an adatom of Re on free-standing monolayer 2H-WSe2
functional: r2SCAN+rVV10
charge state with the lowest formation energy at midgap E_F: 0.00 e

In atom adsorbed on the surface of a freestanding 1T-HfSe2 monolayer
functional: dielectric-dependent range-separated hybrid r2SCAN
charge state with the lowest formation energy at midgap E_F: 1 e
highest stable charge state: 1 e
most negative thermodynamically stable charge: 0.00 e

2% biaxially compressed free-standing ML 2H-MoS2 containing one P_S defect
functional: r2SCAN+rVV10
charge state with the lowest formation energy at midgap E_F: -1 e

free-standing 1T-SnS2 monolayer with Pt at the S site
functional: dielectric-dependent range-separated hybrid r2SCAN
remark: a further charge may be stable; a charge is only barely stable
charge state with the lowest formation energy at midgap E_F: 0.00 e
highest stable charge state: 2 e
most negative thermodynamically stable charge: -1 e

N on Te's site beside N on Te's site in the same plane in free-standing monolayer 2H-MoTe2
functional: dielectric-dependent range-separated hybrid r2SCAN
remark: a charge is only barely stable
charge state with the lowest formation energy at midgap E_F: 0.00 e
highest stable charge state: 1 e
most negative thermodynamically stable charge: -2 e

F at the S site of monolayer GeS in its puckered, phosphorene-type phase (free-standing)
functional: r2SCAN+rVV10
charge state with the lowest formation energy at midgap E_F: 0.00 e

chlorine adatom defect on an unsupported 2H-WS2 monolayer with 2% in-plane biaxial tensile strain
functional: dielectric-dependent range-separated hybrid r2SCAN
charge state with the lowest formation energy at midgap E_F: 0.00 e
highest stable charge state: 1 e
most negative thermodynamically stable charge: -1 e

Ni_ads on the S surface of free-standing monolayer 2H-WSSe (Janus)
functional: r2SCAN+rVV10
charge state with the lowest formation energy at midgap E_F: 0.00 e

cubic indium aluminum arsenide In3AlAs4 in P-43m, F_As center, ordered alloy, chemical potentials referenced to the elemental phases
functional: HSE06
remark: not checked against measurements
ground-state defect charge for E_F − E_V = E_g/2: 0.00 e

As on Se's site in free-standing monolayer PdSe2 (pentagonal)
functional: HSE06
remark: a charge is only barely stable
charge state with the lowest formation energy at midgap E_F: 0.00 e
highest stable charge state: 1 e
most negative thermodynamically stable charge: -1 e

P on N's site beside a vacancy of N in free-standing monolayer h-BN
functional: r2SCAN+rVV10
charge state with the lowest formation energy at midgap E_F: 0.00 e

Au adatom on free-standing monolayer TiS3
functional: rev-vdW-DF2
charge state with the lowest formation energy at midgap E_F: 1 e

Y atom adsorbed on the surface of a freestanding 1T-PtSe2 monolayer
functional: r2SCAN+rVV10
charge state with the lowest formation energy at midgap E_F: 0.00 e